DFT results

Calculations on ordered Mo0.5W0.5C [Pmm2, No. 25] (superlattice, 1/1 stacking) with PBEsol (remark: doubtful) yield an electron-phonon coupling constant λ of 0.165 and an electrons' mean free path at 300 K of 22.98 nm. With PBEsol, we obtain for Mg2Cd [Fm-3m] an electron-phonon coupling constant λ of 0.329 and an electrons' mean free path at 300 K of 16.98 nm. With r2SCAN, we obtain for rocksalt TaC an electron-phonon coupling constant λ of 0.976 and an electrons' mean free path at 300 K of 3.643 nm. Experiment gives TaC (Fm-3m) an electron–phonon coupling constant of 0.62. With r2SCAN, we obtain for C15 ZrMo2 [Fd-3m, No. 227] (at 2.5 gigapascals) an electron-phonon coupling constant λ of 0.292 and an electrons' mean free path at 300 K of 9.951 nm.